Computed values

r2SCAN run on Ba₂GaPt [P2₁/m] finished: states at the Fermi level = 0.84 per eV per atom
r2SCAN run on CrGa₂ [P4/mmm] finished: states at the Fermi level = 0.50 per eV per atom